First-principles data

We ran r2SCAN meta-GGA on tetragonal Ti8Nb(001) surface (space group No. 139) (4.0 Å film) and found that its mean distance to the nearest neighbour is 2.715 Å, its distance between the film's outermost nuclei is 1.821 Å and its shortest distance between two atoms is 2.708 Å. We ran rev-vdW-DF2 on a free-standing 2D crystal of monoclinic ordered In0.5Ga0.5Se (space group No. 12) (1 layer) and found that its electron effective mass is 0.16 electron masses. When substitutional Mo on the Mg site in cubic magnesium germanide (1 in 32) is calculated with optB86b-vdW (remark: doubtful: the moment doesn't fit the electron count, so bands are partly filled on this k-mesh), the net spin moment of the cell is 1.083 μB and the largest spin moment on one atom is 0.626 μB. When cubic ZrCu4Zn (space group No. 216) is calculated with WC, the density of states within about 0.4 eV of the Fermi level is 0.369 states/eV per atom. When tetragonal NbSiSb (space group No. 129) is calculated with r²SCAN+SOC (remark: doubtful: it includes the strain energy of another functional's geometry), the formation energy is -0.46 eV per atom. We ran HSEsol on trigonal ScTlGeCl6(11-20) surface (space group No. 149) (6.7 Å film) and found that its electron affinity is 3.06 eV. We ran DFT (PBEsol) on a thin film exposing the (11-20) face of Mg2LaZn2Sn2 (about 9 Å thick (on the ordered crystal's own axes), with Li for the outermost Mg) and found that its density of states within about 0.2 eV of the Fermi level is 0.321 states/eV per atom. When ZrGeSSe3 (space group Cmc21) is calculated with r²SCAN+D3(BJ), the lattice constant a is 3.697 Å, the lattice constant b is 14.87 Å and the lattice constant c is 10.45 Å.